Within optB86b-vdW, TaSe3 in Pnma is found to have a theoretical E$_g$ of 0.0 eV. As measured, TaSe3 (P21/m) has a band gap of 0 eV (a metal, no gap).